Compound & Case & Theory & Remark & Proportion of the CBM wavefunction residing on Cl [%] & CBM spin splitting (minority − majority) [eV] \\
\hline
2H-phase WS2 (P63/mmc) with 1% Cl-for-S substitution (dopant concentration 3.7×10²⁰ cm⁻³) & bulk layered crystal, periodic neutral dopants, undoped r2SCAN+rVV10 lattice, site symmetry m, no SOC & r2SCAN on r2SCAN+rVV10 geometries & not checked against measurements; another form is close in energy, and other methods may prefer it & 1.7 & -0.008 \\